Computed values

compound, symmetry, system, functional, result
B2 TiTc, -, (211) facet, DFT (r2SCAN), surface energy 2.8 J/m2
Zr2Au, I4/mmm, -, DFT (r2SCAN), shear modulus 47 GPa; Young's modulus 126 GPa
AgCu3Al4Te8, P1, -, an optimally tuned hybrid (PBE-based), tuned share of exact exchange at short range 34.8 %; spread of the Wannier function that it's tuned on 3.04 Å²
ScWSi, "Pnma, #62", (001) facet, DFT (r2SCAN), surface energy 2.4 J/m2
Sr24Hf5TiO36, "P-3, #147", -, DFT (r2SCAN), formation energy -3.2 eV/atom
Bi2Ga4S9, "P2_1/m, #11", (001) facet, r²SCAN+rVV10, surface energy 0.4 J/m2
Sr2Sc2(B2O5)(BO3)2, "P-1, #2", -, DFT (r2SCAN), density 3.65 g/cm³; energy above competing phases 0 meV/atom; cohesive energy 6.73 eV/atom
AuTi5N4, "P6_3/mmc, #194", (10-13) facet, DFT (r2SCAN), surface energy 2.1 J/m2
Ca3InSn3, "Imm2, #44", -, r²SCAN+rVV10, mean surface energy of the equilibrium shape 0.64 J/m²; flatness of the equilibrium shape 1.142; elongation of the equilibrium shape 1.01; sphericity of the equilibrium shape 0.92; formation energy of a 5 nm particle -0.454 eV per atom
Y2Fe3Al, "R-3m, #166", -, DFT (r2SCAN), surface energy of the lowest termination of the easiest face 1.23 J/m²; work function of the lowest termination of the easiest face 3.06 eV
Ba3As2P, P-62m, -, r²SCAN+rVV10, magnetic moment 0.0 μB/atom
LaSnBi, "P4/nmm, #129", -, r²SCAN+rVV10, volume 31 Å³/atom
Sr3Al3N5, "P-1, #2", -, r²SCAN+rVV10, volume 15 Å³/atom
KLaW2O8, C2/m, -, r²SCAN+rVV10, volume 14 Å³/atom
K2Gd2Sb2Se9, "C2/m, #12", -, r²SCAN+rVV10, bulk modulus 32 GPa
Tl2Mn3F8, C2/m, -, r²SCAN+U+rVV10, volume 17 Å³/atom